Computed values

- Co4Ni in #71, (001) slab, 18.3 Å film: GGA-PBEsol magnetization M 1.45 Bohr magnetons per atom
- Al2NbPd9 in #123, In dopant on a Pd site (In_Pd) (site 2 of 4), 1 in 36: r2SCAN meta-GGA density of states within about 0.4 eV of the Fermi energy 0.232 states/eV per atom